Computed values

crystal; space group; case; method; remark; result
cobalt distannide; I4/mcm; germanium substituting for cobalt, 1 in every 8 substituted; r2SCAN; -; electronic density of states near the Fermi level (within about 0.4 eV) 0.512 states/eV per atom
VRu3Si2; P4/mmm; neutral Ru-on-Si antisite, 24-atom cell; r2SCAN+rVV10; doubtful; "electronic density of states near the Fermi level (within about 0.4 eV) 0.520 states/eV per atom; spin polarisation near the Fermi level 26.79 %; total magnetic moment per cell 2.591 μ_B; highest spin moment of any atom 1.066 μ_B"
GeMn2; P63/mmc; silicon substituting for germanium, 1 in every 12 substituted; PBEsol; -; "electronic density of states near the Fermi level (within about 0.4 eV) 0.960 states/eV per atom; spin polarisation near the Fermi level -10.65 %; total magnetic moment per cell 47.84 μ_B; highest spin moment of any atom 2.142 μ_B"
Co3Ge4Nb4Pt; Pm; -; r2SCAN; -; "electronic density of states near the Fermi level (within about 0.4 eV) 0.552 states/eV per atom; energy of mixing ΔE_mix (reference states: NbCoGe and NbPtGe, both in space group Pnma) 1.143 meV/atom"
La6NOSn2; Fm-3m; carbon substituting for nitrogen, 1 in every 4 substituted; r2SCAN; -; electronic density of states near the Fermi level (within about 0.4 eV) 0.698 states/eV per atom
AuCa2Pd; P4/mmm; cadmium substituting for calcium, 1 in every 16 substituted; r2SCAN+D3(BJ)-ATM; -; electronic density of states near the Fermi level (within about 0.4 eV) 0.407 states/eV per atom
C2HfN3Ti4; C2/m; neutral missing nitrogen atom (next to 2 Hf and 4 Ti), 30-atom supercell; r2SCAN+SOC; -; electronic density of states near the Fermi level (within about 0.4 eV) 0.315 states/eV per atom
NbSe4Te4W3; Pm; neutral niobium-on-tellurium antisite (site 2 of 4), 24-atom supercell; r2SCAN; -; electronic density of states near the Fermi level (within about 0.4 eV) 0.380 states/eV per atom